Within DFT (r2SCAN), TiAgLaO4 (space group P4/nmm) is found to have an ε_s of 31.1.
Within DFT (r2SCAN), GaZn2AgS4 (space group I-42m) is found to have an ε_s of 8.8.
GaNaK2As2 (space group Ibam) was studied in r2SCAN and r2SCAN+rVV10, where its ε_s equals 11.5.
Within PBEsol+U, CuBaO2 (space group Cmcm) is found to have an ε_s of 16.4.
KCeSiS4 (space group P21) was studied in r2SCAN+rVV10 and HSE06, where its ε_s equals 10.3.
Cs2SiSe4 (space group C2/m) was studied in r2SCAN and r2SCAN+rVV10, where its ε_s equals 6.5.
ZnRbPO4 (space group P2_1) was studied in DFT (r2SCAN), where its ε_s equals 7.2.
TiNdLiO4 (space group P4/nmm) was studied in DFT (r2SCAN), where its ε_s equals 22.0.
PdK4P2S8 (space group P-1) was studied in r2SCAN and r2SCAN+rVV10, where its ε_s equals 7.1.
NdSr2SbO6 (space group P2_1/c) was studied in DFT (r2SCAN), where its ε_s equals 17.3. Experimentally, NdSr2SbO6 (tetragonal) has a static permittivity of 11 (at 1 MHz).
C2H8NNaO6P2 (space group P-1) was studied in r2SCAN and r2SCAN+rVV10, where its ε_s equals 4.5.
Sr2RhF7 (space group P21/c) was studied in DFT (r2SCAN), where its ε_s equals 8.7.